Calculated properties

GdFe3(BO3)4 in R32
functional: r2SCAN+U
splitting between the top valence band and the next same-spin band: 0.17 eV